At the ωB97X-D3(BJ) level, the transition state of the gas-phase protolysis RuCp2 + CH3SH → Ru(CH3S)Cp + CpH (singlet PES) shows a r_H–C (forming bond) of 1.38 Å and a Mayer bond order of the forming H-C bond of 0.45.
According to r²SCAN+rVV10, an N atom (bonded to 2 C and Hf, and to Si of the surface; one of 2 alike) of intact adsorbed Hf(NEtMe)4 on bare Si(100), with buckled dimers (p(2×2)) (coverage 0.42 per nm²) has a smallest bond length d(N–C) of 1.49 Å, a longest N-C bond distance of 1.50 Å, a d(N–Hf) of 2.38 Å, a N–Si(surf) bond length of 1.86 Å and a height above the topmost non-hydrogen atom of the adsorbate-free surface of 1.3 Å.
According to DD-r²SCAN + one-dimensional multiphonon theory with HSE06 coupling, N on O's site in rhombohedral LaAlO3 (R-3c) (net spin 2 μB at charge +1 and 1 μB at charge 0) (remark: one charge is never the lowest (negative U); the spin is unsure; the carrier changes its orbital on the way; such values missed their lab check badly, and real capture can be far faster) has a direct nonradiative multiphonon hole capture cross section at T = 300 K, initial charge state 0 of 1.9e-17 cm².
According to PBEsol on HSE06 geometries, substitutional Co on the Si site in zinc-blende SiGe (F-43m) (an ordered alloy, charge -2, spin 3/2, about Td symmetry, nucleus: Co with 4 Ge at 2.36 Å, part of the defect and with the most spin) has a N↑ − N↓ in the atom's Voronoi cell of 1.758 electrons.
According to CCSD(T)//ωB97X-D3(BJ), the reaction WOCl₄(OH₂)(g) → WOCl₃(OH₂)(g) + Cl(g) (remark: not checked against measurements; some of this molecule's thresholds have a large triples correction) has an energy required to break the bond at T = 0 K of 2.56 eV.
According to r²SCAN+rVV10, a gain peak (mostly the Si-H stretch of SiH bonded to two Ge) in the infrared difference spectrum (after less before, reacting groups only, field normal to the surface, 20 cm-1 line width) of the step H* + H* → H2(g) (with both atoms from the first of two neighbouring top atoms that aren't dimerised (SiH-H and SiH-H); each site atom also has an outer H) on H-covered Ge(001)-2×1, with its top layer of Si (2.6 nm² supercell) (remark: not checked against measurements; the product may have lower forms) has an increase in infrared intensity per cell (equivalent single line of the same height) of 12 km/mol.
According to r²SCAN+rVV10, a gain peak (mostly the O-H stretch of weakly hydrogen-bonded OH bonded to two Ir) in the infrared difference spectrum (after less before, reacting groups only, field normal to the surface, 20 cm-1 line width) of the step RuCp2 → C10H9Ru* + H* (RuCp2 dissociates at a C-H bond of a ring) on Ir(111) surface with a (2×2) overlayer of O in fcc hollows at 0.25 ML coverage (1.0 nm² supercell) (remark: such values missed their lab check in r2SCAN+rVV10; the product may have lower forms) has a harmonic vibrational frequency of 3234 cm⁻¹.
According to HISS, substitutional N on the S site in cubic zinc monosulfide (spin magnetic moments of 0 and 1 μB in charge states +1 and 0, respectively) (remark: it has rearranged away from the named sites; a lower electronic state was found; one vibration describes it poorly; such values missed their lab check) has a S (q = +1, from the q = 0 geometry) of 27, an effective mode energy in charge state +1, one-dimensional +1/0 configuration coordinate of 48 meV, a S (q = 0, from the q = +1 geometry) of 120 and an effective mode energy in charge state 0, one-dimensional +1/0 configuration coordinate of 31 meV.
At the harmonic transition-state theory on r²SCAN+rVV10//rev-vdW-DF2 level, the elementary step MoBr₄* → MoBr₃* + Br* on O-covered Mo(110) with 10.7 preadsorbed O atoms per nm² (1.12 nm² surface supercell) (remark: the same calculation in rev-vdW-DF2 missed its lab check on clean surfaces' barriers; a bond is so stretched that an adsorbate may be little more than its pieces; the layer rearranges into a higher form than its reference, and a lower one may exist; it may split as it lands; the layer has a lower arrangement that the search missed; may be too fast, as any rise to the separated fragments isn't counted) shows a 200 °C forward rate constant, log10(k/s⁻¹) of 11.7, a 300 °C forward rate constant, log10(k/s⁻¹) of 11.9 and a 400 °C forward rate constant, log10(k/s⁻¹) of 12.0.
According to optB88-vdW//rev-vdW-DF2, cleavage of AlH(CH₃)₂* into Al(CH₃)₂* and H* on NiAl(110) with Al/Ni termination and 2.4 preadsorbed Cp per nm² (1.64 nm² surface supercell) (remark: the same calculation in rev-vdW-DF2 missed its lab check on clean surfaces' barriers; the layer rearranges into a higher form than its reference, and a lower one may exist; the search may have missed a lower arrangement of the layer; any barrier to entering the layer is left out) has an E_a,app (from the gas-phase reactant) of -1.55 eV.
At the rev-vdW-DF2//r²SCAN+rVV10 level, initially bare (111)-oriented Cu₂O after a surface uptake of 2.4 × 10¹⁴ HCl/cm² (surface unit cell of 1.24 nm²) (remark: a rebuilt layer, which a real surface needn't reach) shows a vacuum potential energy step change from the unmodified surface, relative to the deep-slab potential of -0.26 eV.
At the HSE06 level, a defect pair of substitutional Ga on the Ge site and substitutional Al on the Ge site in rutile germanium(IV) oxide (P4₂/mnm) (charge 0, spin 1, about Cs symmetry, nucleus: O with 1 Ge at 1.95 Å, 1 Al at 2.00 Å and 1 Ga at 2.06 Å, with the most spin) shows a local p-channel spin population (PAW-sphere projection) of 0.686 electrons.
At the B3LYP-D4/C-PCM with no outer waters level, [Au(C₃H₃O₄)(H₂O)](aq) (linear, singlet, ligand bound by 1 carboxyl O, protonated at carboxyl O; ligand, in any protonation state: malonate) shows a highest ν_harm of 3775 cm⁻¹.
At the r²SCAN level, a Zn atom (bonded to 5 O; to 4 O without the defect; 2.53 Å from the defect) at interstitial H (charge -1; as a hydroxyl; nearest metals Zn at 2.5 Å, In at 2.6 Å, In at 2.6 Å, In at 2.7 Å and In at 3.1 Å) in amorphous In-Zn oxide (In:Zn = 5:1) (remark: such values missed their lab check; a learned potential made the glass; it may ionize in a larger cell; metals trap two of the electrons, and in HSE06 such forms are almost never as stable as charge +1; includes a lasting rearrangement of the glass) shows a zinc-67 quadrupolar coupling C_Q of 8.1 MHz and a quadrupole asymmetry parameter η of 0.81.
At the DD-PBE0 on HSE06 geometries level, Mg on B's site next to a vacancy of B in BN (F-43m) (charge -1, spin 1/2, about C1 symmetry, nucleus: B with 4 N at 1.51 to 1.58 Å, 1.51 Å from the atom with the most spin) (remark: the ground state is unsure) shows an a_iso(¹¹B) of -17.7 MHz, a ¹¹B anisotropic hyperfine constant b (A∥ = a + 2b) of 2.61 MHz, a ¹¹B quadrupolar coupling constant C_Q of -0.50 MHz and a N↑ − N↓ in the atom's Voronoi cell of -0.006 electrons.
At the r²SCAN ΔSCF on r²SCAN+rVV10 geometries level, a Si atom (in SiH3; bonded to 3 H, and to O of the surface) of the adsorbed product of the step O-H* + SiH3(NiPr2) → O-SiH3* + HNiPr2 on AlN(10-10) with coadsorbed OH and H, one on each first-layer Al and N atom, respectively (at a coverage of 1.08/nm²) (remark: its lab check passed, but had no case like this; the surface is metastable, as it has a lower form; the product may have lower forms) shows a binding energy E_b of the silicon 2p3/2 level with respect to the vacuum level of the surface without adsorbates (calibrated to one measured line) of 106.13 eV.
According to harmonic transition-state theory on r²SCAN+rVV10//rev-vdW-DF2, the reaction WO2Cl2* → WOCl2* + O* on Si-terminated tetragonal WSi2(112) precovered with 8.0 Cl per nm² (1.24 nm² cell) (remark: the same calculation in rev-vdW-DF2 missed its lab check on clean surfaces' barriers; the surface itself rearranges; the layer rearranges into a higher form than its reference, and a lower one may exist; an adsorbed state may be short-lived; the layer has a lower arrangement that the search missed; may include a further rebuilding of the surface; may be too fast, as any rise to the separated fragments isn't counted) has a 200 °C forward rate constant, log10(k/s⁻¹) of 4.2, a 300 °C forward rate constant, log10(k/s⁻¹) of 5.7 and a 400 °C forward rate constant, log10(k/s⁻¹) of 6.8.
According to r²SCAN, BAs (F-43m) with Si on 6.25% of the B sites (2.3×10²¹ cm⁻³) (periodic array of neutral dopants, at the undoped r2SCAN lattice, no spin-orbit coupling) (remark: not checked against measurements; the Fermi level is uncertain) has a Fermi energy measured from the bottom of the conduction band of 0.443 eV.
According to HSE06, a defect pair of H at an interstitial site and substitutional Al on the Ti site in rutile titanium(IV) oxide (P4₂/mnm) (charge +1, spin 1/2, about C1 symmetry, nucleus: Ti with 6 O at 1.83 to 2.16 Å, 2.14 Å from the atom with the most spin) has a local p-channel spin population (PAW-sphere projection) of -0.003 electrons and an atomic d spin population ρ_d (PAW sphere) of -0.015 electrons.
According to r²SCAN, Hf₀.₅Zr₀.₅O₂ in the tetragonal P42/nmc structure with Li replacing 6.25% of the cations, charge-balanced by vacancies on 4.69% of the O sites (zero stress, one Hf₁₅Zr₁₅Li₂O₆₁ special quasirandom structure (SQS)) (remark: not checked against measurements; the tetragonal cell is distorted, and is tetragonal only on average; nearer to cubic than to tetragonal) has a short lattice constant of the pseudocubic cell of 5.100 Å, an intermediate-length cell edge in the pseudocubic setting of 5.123 Å and a longest pseudocubic lattice constant of 5.142 Å.
At the ωB97M-V/SMD//B3LYP-D4 level, the transition state in the aqueous cleavage of the Si-O bond of Si(SiH3)3-OH (a cluster model of silicon) by water (helped by H3PO4) (3 further explicit waters, etchant at 1 mol/L, direct path with no adduct; at this point: Si-O forms, Si-O breaks and 2 H transfers) shows a WBI(Si–O_leaving) of 0.51, a central Si atomic charge (IAO) of 0.42 e, an IAO charge on the leaving O of -0.74 e and a Wiberg bond index (WBI) for the incipient Si–O bond of 0.16.
At the DD-PBE0 on HSE06 geometries level, substitutional Ir on the Ga site in indium gallium zinc oxide (InGaZnO₄) (P2/m) (Ga and Zn ordered in rows, charge 0, spin 1, about Cs symmetry, nucleus: Ir with 5 O at 2.02 to 2.10 Å, part of the defect and with the most spin) (remark: transition-metal guests' couplings missed their lab check; the orbital term is left out, and may be large; the isotropic part lacks core polarization) shows an anisotropic ¹⁹³Ir hyperfine constant b (A∥ = a + 2b) of -22.2 MHz.
According to B2GP-PLYP-D3(BJ)//ωB97X-D3(BJ), the gas-phase dissociative electron attachment e⁻ + Zr(OMe)4(OMe2) → Zr(OMe)3(OMe2)⁻ (as loosely held pieces) + OCH3 (remark: not checked against measurements) has a thermodynamic energy threshold E_thr at 0 K of 4.91 eV.
At the PBEsol on HSE06 geometries level, a defect pair of H at an interstitial site and substitutional B on the Mg site in periclase (magnesium monoxide) (charge +1, spin 1/2, about Cs symmetry, nucleus: O with 1 B at 1.47 Å and 4 Mg at 2.12 to 2.24 Å, 1.47 Å from the atom with the most spin) (remark: this charge is never the stable one) shows an isotropic hyperfine parameter a for ¹⁷O of -18.5 MHz, an A_dip(¹⁷O) (A∥ = A_iso + 2A_dip) of -4.99 MHz, an oxygen-17 quadrupole coupling constant (QCC) of -4.12 MHz and a N↑ − N↓ in the atom's Voronoi cell of 0.030 electrons.